First-principles data

Compound	System	Functional	Remark	H − H(separated reactants) at 298 K [kJ/mol]
product complex of the gas-phase ligand exchange AlHCl2 + AlH3 → AlH2Cl + AlH2Cl	calculated as a singlet	PBE0-D3(BJ)//ωB97X-D3(BJ)	not checked against measurements	-134.2
exit-channel complex of the protolysis SiF4(g) + CH3C(O)OH(g) → SiF3OC(CH3)(O)(g) + HF(g)	calculated as a singlet	PW6B95-D3(BJ)//ωB97X-D3(BJ)	not checked against measurements	21.7
the reactant complex of the gas-phase protolysis MoCp2Cl2 + CH3OH → Mo(CH3O)Cp2Cl + HCl	singlet	ωB97M-V//ωB97X-D3(BJ)	not checked against measurements	-41.4
PtH3F3···BH2F product complex formed by gas-phase ligand exchange between PtH2F4 and BH3	calculated as a singlet	ωB97M-V//ωB97X-D3(BJ)	not checked against measurements; strong spin-orbit coupling is left out	-251.5
reactant adduct in the vapor-phase ligand-exchange step HfH2F2 + AlH3 → HfH3F + AlH2F	calculated as a singlet	ωB97M-V//ωB97X-D3(BJ)	not checked against measurements	-150.1
the product complex of the gas-phase reaction Mo(N(CH3)2)4 + SiH(NH2)3 → MoH(N(CH3)2)3 + Si(NH2)3(N(CH3)2)	singlet; second reactant: a molecular model of a hydride on nitride; surface modeled: silicon nitride	PW6B95-D3(BJ)//ωB97X-D3(BJ)	not checked against measurements	-28.6
the reactant complex of the gas-phase abstraction MoCp2Cl2 + SiH3 → MoCp2Cl + SiH3Cl	doublet	PW6B95-D3(BJ)//ωB97X-D3(BJ)	not checked against measurements	-16.4
intermediate of the gas-phase silylation Rh(EtCp)(cod) + SiH4 → Rh(SiH3)(cod) + EtCpH	singlet, whose only reacting bonds are the old Rh-C and the new Rh-Si; EtCpH: 1-ethylcyclopentadiene, cod: 1,5-cyclooctadiene	PW6B95-D3(BJ)//ωB97X-D3(BJ)	not checked against measurements	20.0
gas-phase complex formed between YCl3 and HN(CH3)2 before protolysis releases HCl and leaves Y(N(CH3)2)Cl2	calculated as a singlet	PBE0-D3(BJ)//ωB97X-D3(BJ)	not checked against measurements	-162.0
BCl(CH2CH3)2···Zn(C2H5)Cl product complex formed by gas-phase ligand exchange between BCl2CH2CH3 and Zn(C2H5)2	calculated as a singlet	PW6B95-D3(BJ)//ωB97X-D3(BJ)	not checked against measurements	-132.5
the reactant complex of the gas-phase ligand exchange Ir(cod)Cp + AlH3 → IrH(cod) + AlH2Cp	singlet; cod: 1,5-cyclooctadiene	r2SCAN-D4//ωB97X-D3(BJ)	not checked against measurements	-63.2
product complex of the gas-phase protolysis Ti(N(CH3)2)4 + CH3CH(CH3)OH → Ti(CH3CH(CH3)O)(N(CH3)2)3 + HN(CH3)2	calculated as a singlet	ωB97M-V//ωB97X-D3(BJ)	not checked against measurements	-108.3
reactant complex of the gas-phase silylation Cu(iPr-amd) + SiHCl3 → Cu(SiCl3) + HiPr-amd	singlet; HiPr-amd: N,N'-diisopropylacetamidine, iPr-amd: N,N'-diisopropylacetamidinate	PW6B95-D3(BJ)//ωB97X-D3(BJ)	not checked against measurements	-85.1
the reactant complex of the gas-phase ligand exchange NiCl2 + Al(C2H5)3 → Ni(C2H5)Cl + Al(C2H5)2Cl	triplet	r2SCAN-D4//ωB97X-D3(BJ)	not checked against measurements	-41.7
the reactant complex of the gas-phase insertion PtCl2(CO)2 + SiHCl → Pt(SiHCl2)Cl(CO)2	singlet	r2SCAN-D4//ωB97X-D3(BJ)	not checked against measurements	-62.7
the reactant complex of the gas-phase protolysis Si(CH3)2(N(CH3)2)(OH) + H2O → Si(CH3)(N(CH3)2)(OH)2 + CH4	singlet	PW6B95-D3(BJ)//ωB97X-D3(BJ)	not checked against measurements	-28.0
the product complex of the gas-phase silylation ReCl5 + Si2H6 → Re(SiH3)Cl4 + SiH3Cl	triplet	PW6B95-D3(BJ)//ωB97X-D3(BJ) (ωB97X-V for some structures)	not checked against measurements; strong spin-orbit coupling is left out	-85.4
intermediate in the gas-phase formation of PtH(SiCl3)(CH3)2 from Pt(CH3)2 and SiHCl3 via oxidative addition	singlet spin state, old bonds retained alongside the new	ωB97M-V//ωB97X-D3(BJ)	not checked against measurements	-97.7
pre-reaction complex of the gas-phase protolysis Mo(NH2)2F4 + NH3 → Mo(NH2)3F3 + HF	calculated as a singlet	PBE0-D3(BJ)//ωB97X-D3(BJ)	not checked against measurements	-58.6
an intermediate of the gas-phase ligand exchange HfH(CH3O)3 + BH3 → HfH2(CH3O)2 + BH2OCH3	singlet, with both the old and the new bonds	PBE0-D3(BJ)//ωB97X-D3(BJ)	not checked against measurements	-133.7
reactant complex (RC) for the abstraction AlH(CH3)2(g) + O(g) → AlH(CH2)(CH3)(g) + OH(g)	total spin 1	PBE0-D3(BJ)//ωB97X-D3(BJ)	not checked against measurements	-163.4
Sn(CH3)Cl···In(CH3)2Cl product complex formed by gas-phase ligand exchange between SnCl2 and In(CH3)3	calculated as a singlet	PW6B95-D3(BJ)//ωB97X-D3(BJ)	not checked against measurements	-127.0
the reactant complex of the gas-phase protolysis Ir(cod)Cp + HCl → Ir(cod)Cl + CpH	singlet; cod: 1,5-cyclooctadiene	ωB97M-V//ωB97X-D3(BJ)	not checked against measurements	-30.6
intermediate of the gas-phase ligand exchange Ta((CH3)3CN)(N(CH3)2)3 + SiH2I2 → Ta((CH3)3CN)(N(CH3)2)2I + SiH2IN(CH3)2	singlet spin state, old bonds retained alongside the new	PW6B95-D3(BJ)//ωB97X-D3(BJ)	not checked against measurements	-45.9
intermediate complex on the reactant side of the transition state for the gas-phase insertion MoBr4 + SiF2 → Mo(SiBrF2)Br3	total spin 1	PW6B95-D3(BJ)//ωB97X-D3(BJ)	not checked against measurements	-24.7
reactant complex of the gas-phase protolysis SiH3N(CH3)2 + CH3C(O)OH → SiH2(N(CH3)2)(OC(CH3)(O)) + H2	calculated as a singlet	r2SCAN-D4//ωB97X-D3(BJ)	not checked against measurements	-40.7
the reactant complex of the gas-phase protolysis AlCl2F + HF → AlClF2 + HCl	singlet	r2SCAN-D4//ωB97X-D3(BJ)	not checked against measurements	-64.1
reactant complex of the gas-phase abstraction Rh(Me-amd)(CO)2 + Br → Rh(CH3NC(CH3)NCH2)(CO)2 + HBr	doublet; Me-amd: N,N'-dimethylacetamidinate	ωB97M-V//ωB97X-D3(BJ)	not checked against measurements	-140.9
reactant complex of the gas-phase protolysis ScCp2Cl + CH3OH → Sc(CH3O)Cp2 + HCl	calculated as a singlet	r2SCAN-D4//ωB97X-D3(BJ)	not checked against measurements	-79.3
exit-channel complex of the protolysis InCl2F(g) + HCl(g) → InCl3(g) + HF(g)	calculated as a singlet	ωB97M-V//ωB97X-D3(BJ)	not checked against measurements	-94.5
the reactant complex of the gas-phase reaction Hf(CH3O)3Cp + SiH(OSiH3)3 → HfH(CH3O)2Cp + Si(OCH3)(OSiH3)3	singlet; second reactant: a molecular model of a hydride; surface modeled: silica	r2SCAN-D4//ωB97X-D3(BJ)	not checked against measurements	-55.8
reactant complex of the gas-phase protolysis Sc(acac)3 + HI → Sc(acac)2I + Hacac	singlet; Hacac: acetylacetone (enol), acac: acetylacetonate	r2SCAN-D4//ωB97X-D3(BJ)	not checked against measurements	-24.2